Calculated properties

compound, space group, theory, result
CoAuZn6, P4/mmm, r2SCAN, plasma frequency 4.87 eV; Fermi velocity vF (rms) 7.53 ×10⁵ m/s; figure of merit ρ0λ 17.9 ×10⁻¹⁶ Ω m²; minimum plasma energy ħω_p 2.71 eV; highest plasma frequency ωp in any direction 5.65 eV; electrical resistivity times electron mean free path (ρ·λ) for transport along the best axis 14.0 ×10⁻¹⁶ Ω m²
Nb6Mo5Si (niobium molybdenum silicide), Immm, r2SCAN, plasma frequency 4.18 eV; Fermi velocity vF (rms) 4.40 ×10⁵ m/s; figure of merit ρ0λ 13.4 ×10⁻¹⁶ Ω m²; minimum plasma energy ħω_p 3.81 eV; highest plasma frequency ωp in any direction 4.63 eV; electrical resistivity times electron mean free path (ρ·λ) for transport along the best axis 10.8 ×10⁻¹⁶ Ω m²
LaPd2Ga2, P4/nmm, r2SCAN, plasma frequency 4.39 eV; Fermi velocity vF (rms) 4.70 ×10⁵ m/s; figure of merit ρ0λ 13.0 ×10⁻¹⁶ Ω m²; minimum plasma energy ħω_p 2.85 eV; highest plasma frequency ωp in any direction 4.99 eV; electrical resistivity times electron mean free path (ρ·λ) for transport along the best axis 9.97 ×10⁻¹⁶ Ω m²
Ca2Pd4Bi3 intermetallic, Cmce, r2SCAN, plasma frequency 3.19 eV; Fermi velocity vF (rms) 5.24 ×10⁵ m/s; figure of merit ρ0λ 27.4 ×10⁻¹⁶ Ω m²; minimum plasma energy ħω_p 3.18 eV; highest plasma frequency ωp in any direction 3.21 eV; electrical resistivity times electron mean free path (ρ·λ) for transport along the best axis 25.7 ×10⁻¹⁶ Ω m²
La3Pt4Ge6 (lanthanum platinum germanide), P21/m, r2SCAN, plasma frequency 3.47 eV; Fermi velocity vF (rms) 4.94 ×10⁵ m/s; figure of merit ρ0λ 21.7 ×10⁻¹⁶ Ω m²; minimum plasma energy ħω_p 2.15 eV; highest plasma frequency ωp in any direction 4.63 eV; electrical resistivity times electron mean free path (ρ·λ) for transport along the best axis 12.7 ×10⁻¹⁶ Ω m²
Ba4IrSe, C2/m, r2SCAN+rVV10, plasma frequency 1.67 eV; Fermi velocity vF (rms) 3.19 ×10⁵ m/s; figure of merit ρ0λ 58.6 ×10⁻¹⁶ Ω m²; minimum plasma energy ħω_p 1.17 eV; highest plasma frequency ωp in any direction 1.91 eV; electrical resistivity times electron mean free path (ρ·λ) for transport along the best axis 45.2 ×10⁻¹⁶ Ω m²
Y6CoZn5, Immm, r2SCAN, plasma frequency 3.20 eV; Fermi velocity vF (rms) 3.56 ×10⁵ m/s; figure of merit ρ0λ 18.6 ×10⁻¹⁶ Ω m²; minimum plasma energy ħω_p 3.08 eV; highest plasma frequency ωp in any direction 3.33 eV; electrical resistivity times electron mean free path (ρ·λ) for transport along the best axis 16.8 ×10⁻¹⁶ Ω m²
TiMn2Rh3, Cmmm, r2SCAN, plasma frequency 3.17 eV; Fermi velocity vF (rms) 4.91 ×10⁵ m/s; figure of merit ρ0λ 26.8 ×10⁻¹⁶ Ω m²; minimum plasma energy ħω_p 2.91 eV; highest plasma frequency ωp in any direction 3.49 eV; electrical resistivity times electron mean free path (ρ·λ) for transport along the best axis 22.2 ×10⁻¹⁶ Ω m²
Cs2PaNpS4, P2/m, r2SCAN+rVV10, plasma frequency 1.10 eV; Fermi velocity vF (rms) 1.94 ×10⁵ m/s; figure of merit ρ0λ 82.4 ×10⁻¹⁶ Ω m²; minimum plasma energy ħω_p 0.14 eV; highest plasma frequency ωp in any direction 1.52 eV; electrical resistivity times electron mean free path (ρ·λ) for transport along the best axis 44.7 ×10⁻¹⁶ Ω m²
beta-brass (ZnCu), Pm-3m, r2SCAN, plasma frequency 9.89 eV; Fermi velocity vF (rms) 14.1 ×10⁵ m/s; figure of merit ρ0λ 7.13 ×10⁻¹⁶ Ω m²
V2ZnAl intermetallic, P4/mmm, r2SCAN, plasma frequency 3.34 eV; Fermi velocity vF (rms) 4.31 ×10⁵ m/s; figure of merit ρ0λ 20.1 ×10⁻¹⁶ Ω m²; minimum plasma energy ħω_p 2.80 eV; highest plasma frequency ωp in any direction 3.58 eV; electrical resistivity times electron mean free path (ρ·λ) for transport along the best axis 18.9 ×10⁻¹⁶ Ω m²
CaPtAuAl2 intermetallic, P4/nmm, r2SCAN, plasma frequency 5.13 eV; Fermi velocity vF (rms) 6.07 ×10⁵ m/s; figure of merit ρ0λ 12.2 ×10⁻¹⁶ Ω m²; minimum plasma energy ħω_p 3.99 eV; highest plasma frequency ωp in any direction 5.61 eV; electrical resistivity times electron mean free path (ρ·λ) for transport along the best axis 10.1 ×10⁻¹⁶ Ω m²